rev-vdW-DF2 gives the dissociation of adsorbed CH₃C(CH)CH₂ into adsorbed CH₂C(CH)CH₂ and H on Ru(101̄5) (remark: not checked against measurements) a reaction energy with each species adsorbed separately of -0.65 eV. PBEsol on rescaled r2SCAN geometries predicts that an unsupported (112) film with a thickness of 0.68 nm, made of niobium arsenide (NbAs) (No. 109) (6 atomic layers thick, inequivalent surfaces, Nb termination on top, current in the [111̄] direction at 300 K) (remark: not checked against measurements; functionals differ widely on its moments) has a ballistic conductance per unit width at E − EF = -0.2 eV of 1.85 G₀/nm, a ballistic conductance per unit width at E − EF = -0.1 eV of 2.62 G₀/nm, a ballistic conductance per unit width at E − EF = +0.1 eV of 3.47 G₀/nm and a ballistic conductance per unit width at E − EF = +0.2 eV of 2.32 G₀/nm. HSE06 hybrid DFT predicts that monoclinic HfO₂, space group P21/c, with Ti substituted on 25% of the cation sublattice (zero stress, one Hf₂₄Ti₈O₆₄ special quasirandom structure (SQS)) (remark: not checked against measurements) has a computed VBM–CBM gap (counting any defect levels) of 4.5 eV. rev-vdW-DF2 + harmonic transition-state theory predicts that outward diffusion of H at the Si-terminated PtSi(011) surface (axes b < a < c, 1.3 H atoms/nm², from its most stable site 2.37 to 4.73 Å deep to that up to 2.37 Å deep, no tunneling) (remark: not checked against measurements; a lower route may have been missed) has a common logarithm of the first-order rate constant (s⁻¹) at 200 °C of 9.7, a common logarithm of the first-order rate constant (s⁻¹) at 300 °C of 10.2 and a common logarithm of the first-order rate constant (s⁻¹) at 400 °C of 10.6. DD-r2SCAN gives the V_{N} defect in sinoite (disilicon dinitride oxide) (overall spin moment 0 μB when the defect charge is +1, 1 μB when it is 0) (remark: the same atoms are lower as another defect; from an extrapolated curve; such barriers missed their lab check, and real ones can be far lower) a classical electron capture barrier at charge +1 from the configuration coordinate diagram of 1.48 eV. B2GP-PLYP-D3(BJ)//ωB97X-D3(BJ) predicts that the gas-phase dissociative ionization e⁻ + AcOMe → CH3OCO + CH3⁺ + 2 e⁻ (parent molecule: methyl acetate) (remark: this method's mean absolute error is over its lab check's limit) has a thermochemical onset at 0 K of 13.70 eV. B2GP-PLYP-D3(BJ)//ωB97X-D3(BJ) gives the vapor-phase elimination of atomic Cl from IrOCl₂ to give IrOCl (remark: not checked against measurements) a bond cleavage energy at 0 K of 2.90 eV. HSE06 hybrid DFT predicts that the Pt_{Ge} defect in rhombohedral germanium telluride (remark: this charge state isn't settled) has a r_min(Pt–Te), charge state q = 0 of 2.68 Å, an off-center displacement of Pt (charge state 0) of 0.20 Å, a r_min(Pt–Te), charge state q = -2 of 2.63 Å and an off-center displacement of Pt (charge state -2) of 1.97 Å. rev-vdW-DF2 predicts that SiCl2CH3 adsorbed on W(110) (remark: this method missed its lab check) has a formation energy ΔEf with respect to gaseous CH₄, SiH₄, HCl and H₂ of -3.46 eV. optB86b-vdW on r2SCAN geometries gives the Ru_{Ta} defect in ditantalum nitride (Ta₂N) (No. 162) (Δμi ≤ 0 and vacancy E_f ≥ 0 as the only bounds on the rich limits, no limits from other compounds) (remark: not checked against measurements) a dissolution energy of Ru from bulk Ru (Ta-rich) of 2.15 eV and a dissolution energy of Ru from bulk Ru (N-rich) of 0.61 eV. PBEsol on r2SCAN geometries gives the recoil ejection of Cu from the surface of bare Cu(111) slab (kick along the outward normal to the Cu atom, which has 9 Cu-Cu bonds to the surface and is outermost, 0.66 nm² cell at 0 K) (remark: the same calculation in r2SCAN missed its lab check on differences between elements' cohesive energies) an unrelaxed binding energy of Cu (cost of removal as a neutral atom, all atoms fixed) of 4.92 eV. r2SCAN+rVV10 predicts that octafluorocyclobutane adsorbed on α-cristobalite SiO2(101) with 2.4 OSiMe3 and 2.4 OH per nm² (coverage 0.61 per nm², intact) (remark: distant slab atoms move, so it may depend on the cell's size; one of several forms of this termination) has an adsorbate net charge from Bader analysis of -0.05 e and an E_vac(after adsorption) − E_vac(before adsorption) of 0.12 eV. r2SCAN meta-GGA gives an O atom (bonded to 2 In and 1 Ga; 2.69 Å from the defect) at interstitial H (charge -1; as H on metal; nearest metals Ga at 1.8 Å, In at 1.8 Å, In at 2.9 Å, Ga at 3.0 Å and Ga at 3.3 Å) in a-InGaO (In:Ga = 2:1) (remark: not checked against measurements; a learned potential made the glass; usually not the lowest form at this charge; without the cell's charged background, about 0.2 eV higher per unit of positive charge; with the core hole its sign may differ) an O 1s XPS binding energy shift (initial-state approximation) referenced to the mean of all O sites in the defect-free film of -0.14 eV and an O 1s BE shift (initial state only, same atom, defective minus pristine) of -0.06 eV. LAK on r2SCAN geometries predicts that a Ga atom (bonded to 4 O at 1.80 to 1.93 Å) in a-InGaZnO (In:Ga:Zn = 2:3:1) (pristine structure from quench run 2) (remark: such values missed their lab check; a learned potential made the glass) has a C_Q (e²qQ/h) of ⁷¹Ga of 23.7 MHz. LAK predicts that CrB-type niobium monoboride (No. 63) (remark: not checked against measurements) has a specific Sharvin conductance, (111) plane of 0.503 ×10¹⁵ S/m² and a mean ballistic G/A, averaged over all planes of 0.520 ×10¹⁵ S/m². LAK on r2SCAN geometries gives a Ga atom (bonded to 4 O; 3.20 Å from the defect) at interstitial H (charge -1; as H on metal; nearest metals Zn at 1.7 Å, In at 1.8 Å, Zn at 2.6 Å, Ga at 3.2 Å and Zn at 3.2 Å) in amorphous In-Ga-Zn oxide (In:Ga:Zn = 1:1:4) (remark: such values missed their lab check; a learned potential made the glass; usually not the lowest form at this charge) a C_Q (e²qQ/h) of ⁷¹Ga of -11.7 MHz.